Q: What does LDA give for V₅PtC₂ (No. 71) (remark: doubtful: it includes the strain energy of another functional's geometry)?
A: The ΔH_f is -0.46 eV/atom.

Task: estimate the optB88-vdW result for Y6BiSb2O6 (Fmmm) (remark: doubtful: it includes the strain energy of another functional's geometry).
Answer: ΔH_f -3.05 eV/atom

Task: estimate the PBEsol+D3 result for K₃CdH₅ (No. 140).
Answer: ΔH_f -0.31 eV/atom

Task: estimate the r²SCAN+SOC result for HfAu2Zn (Fm-3m).
Answer: ΔH_f -0.48 eV/atom